crystal  symmetry  theory  density of states N(E) averaged over approximately EF ± 0.4 eV [states/eV per atom]  spin polarisation near the Fermi level [%]  highest spin moment of any atom [μB]
Fe3Ni3Zn2C2  #69  hybrid DFT (HSE06)  0.256  7.77  2.944